Simulation summary

formula & space group & case & functional & result & measured \\
\hline
Cs2H4Mg & Pnma, orthorhombic & start: HSE06 & derived from G0W0 from HSE06 & widening of HSE06's gap by G0W0 1.82 eV & - \\
CoRhGe & Cmcm & - & PBEsol & density 10.22 g/cm³; states at Fermi level 0.64 per eV per atom & - \\
Ni & Fm-3m, cubic & NM calculation & r²SCAN+rVV10 & density 9.48 g/cm³; cohesive energy 4.79 eV/atom; states at Fermi level 3.384 per eV per atom & Ni (Fm-3m): density = 8.9 g/cm³ (fibre), cohesive energy = 4.45 eV per atom \\
Cl5CoCs3 & I4/mcm, tetragonal & - & r²SCAN+rVV10 & density 3.55 g/cm³; energy above competing phases -1 meV/atom; cohesive energy 3.52 eV/atom & - \\